Computed values

1. Si (space group Fd-3m), Te on Si's site at the Frank partial of interstitial type, Burgers vector 1/3⟨111⟩, line along ⟨110⟩, fault plane (111), core structure: 5/7 ring, with every atom fourfold, one defect per 15.4 Å of line: dielectric-dependent r²SCAN hybrid on r²SCAN geometries (remark: the same calculation in r2SCAN missed its lab check) binding energy to the dislocation (positive if they attract, Fermi level at mid-gap, charge +1 at the core and +2 in the bulk) 1.05 eV